Simulation summary

At the PET-OMAD-S (machine-learned potential) level, tetragonal Sn₂GaZr (space group #139) shows a polycrystalline shear modulus in the Voigt-Reuss-Hill approximation of 28.98 GPa, a VRH-averaged elastic modulus E of 78.29 GPa, a C11 of 127.5 GPa, a C12 of 93.41 GPa, a C13 of 49.90 GPa and a C33 of 146.5 GPa.